Crystal; Symmetry; Case; measured; Theory; Remark; ΔHf [eV/atom]
tantalum arsenide TaAs; I41md, tetragonal; -; -; PET-OMAD-S (machine-learned potential); -; -0.6
2H-WSSe; P63mc; sheet, 1 layer; -; PET-MAD-S 1.6+D3(BJ) (machine-learned potential); -; -0.7
Ge2O8TaY; I-4m2, tetragonal; -; -; PBE; -; -2.4
scandium gallium oxide ScGaO3; R3c, rhombohedral; -; -; r²SCAN; -; -2.9
C4N4Ta3VZr4; P3m1, trigonal; -; -; PBEsol; -; -0.8
GePTe2Ti; R3m, rhombohedral; -; -; PBE+D3(BJ); -; -0.4
intermetallic K3Ag; Pm-3m, cubic; -; -; RPBE; -; 0.1
LiNO2; Imm2, orthorhombic; -; LiNO2 (phase not stated): formation enthalpy = -372.4 kJ/mol (298 K); PBE; -; -0.9
MoW2C3; R32; -; -; r²SCAN; doubtful: it includes the strain energy of another functional's geometry; -0.2
intermetallic NiRu; P4/mmm, tetragonal; -; -; vdW-DF-cx; doubtful: it includes the strain energy of another functional's geometry; 0.2
Nb3CN2; P-6m2; -; -; MACE-MPA-0 (machine-learned potential); -; -0.7
Ge5N8Si; Pm, monoclinic; -; -; PET-OMat-S+D3(BJ) (machine-learned potential); -; -0.4
hafnium zirconium titanium oxide Hf2ZrTiO8; C222, orthorhombic; -; -; MACE-MPA-0+D3(BJ) (machine-learned potential); -; -3.6
Cd3SSe2; Immm; -; -; TPSS; doubtful: it includes the strain energy of another functional's geometry; -0.5
BaGeO3; P212121, orthorhombic; -; -; LDA; doubtful: it includes the strain energy of another functional's geometry; -2.6
TiPdSi2; P21/m; -; -; PET-OMat-S (machine-learned potential); -; -0.5
Mg5S4Te; I-4m2, tetragonal; -; -; LDA; doubtful: it includes the strain energy of another functional's geometry; -1.4
yttrium hafnium zirconium oxide Y4HfZr3O14; R-3m, rhombohedral; -; -; PW91; doubtful: it includes the strain energy of another functional's geometry; -3.6
potassium nickel selenide KNi2Se2; I4/mmm, tetragonal; -; -; SevenNet-0 (machine-learned potential); -; -0.5
Al2AsB3InSb5; P1, triclinic; -; -; PBEsol; -; 0.3
Si3CO8; C2; -; -; PBEsol; -; -2.3
thiospinel Co2CuS4; -; -; -; PET-OMat-S (machine-learned potential); -; -0.4
AsGaIn2Sb2; P3m1, trigonal; -; -; PET-OMat-S (machine-learned potential); -; -0.1
intermetallic Au2Cu; P-3m1, trigonal; -; -; PW91; -; 0.0